{"compound": "Ca3Ag4Al7", "space_group": "P-1", "system": "neutral Ca vacancy (17-fold site), 28-atom cell, from the pure elements", "method": "r2SCAN", "defect formation energy [eV]": 2.54}
{"compound": "hafnium niobium telluride Hf₂NbTe₂", "space_group": "I4/mmm", "system": "neutral Te on the Hf site (TeHf), 25-atom cell, from the pure elements", "method": "PET-OMat-S (machine-learned potential)", "remark": "doubtful: it includes the strain energy of another functional's geometry", "defect formation energy [eV]": 1.11}
{"compound": "intermetallic CaMgY₂", "space_group": "P4mm", "system": "neutral missing Y atom (VY) (next to 4 Ca and 8 Y), 32-atom cell, from the pure elements", "method": "HSE06", "remark": "doubtful: it includes the strain energy of another functional's geometry", "defect formation energy [eV]": 1.72}
{"compound": "TiVCSi", "space_group": "Pmm2", "system": "neutral missing C atom (Va_C), 32-atom cell, from the pure elements", "method": "PBEsol", "defect formation energy [eV]": 1.32}
{"compound": "In₆NAs₅", "space_group": "Cm", "system": "neutral missing As atom (VAs) (site 2 of 3), 36-atom cell, from the pure elements", "method": "PBEsol", "defect formation energy [eV]": 1.76}
{"compound": "Sc6GeAs2Te3", "space_group": "P-1", "system": "neutral Sc vacancy (next to 3 As and 3 Te), 36-atom cell, from the pure elements", "method": "MACE-MPA-0 (machine-learned potential)", "defect formation energy [eV]": 2.11}
{"compound": "intermetallic NiCuZnAl", "space_group": "P4mm", "system": "neutral missing Cu atom (VCu), 32-atom cell, from the pure elements", "method": "r2SCAN", "defect formation energy [eV]": 0.57}
{"compound": "intermetallic WPtAl", "space_group": "I4̄m2", "system": "neutral missing Al atom (VAl) (next to 4 Al, 4 Pt and 4 W), 24-atom cell, from the pure elements", "method": "r2SCAN", "defect formation energy [eV]": 2.63}
{"compound": "InTaO₄ (indium tantalate)", "space_group": "Pnc2", "system": "neutral Ta on the In site (TaIn), 24-atom cell, from the pure elements", "method": "MACE-MPA-0 (machine-learned potential)", "defect formation energy [eV]": -2.27}
{"compound": "ordered WS₀.₂₅Te₁.₇₅", "space_group": "Cm", "system": "neutral missing W atom (VW) (site 2 of 4), 24-atom cell, from the pure elements", "method": "r²SCAN+SOC", "remark": "doubtful: it includes the strain energy of another functional's geometry", "defect formation energy [eV]": 2.18}
{"compound": "Ge₁₀Si₅C", "space_group": "P1", "system": "neutral missing Ge atom (VGe) (site 5 of 10), 32-atom cell, from the pure elements", "method": "r2SCAN", "defect formation energy [eV]": 2.73}
{"compound": "HfMoGe", "space_group": "P31m", "system": "neutral Ge vacancy (next to 6 Hf and 3 Mo), 27-atom cell, from the pure elements", "method": "HSE06", "remark": "doubtful: it includes the strain energy of another functional's geometry", "defect formation energy [eV]": 3.41}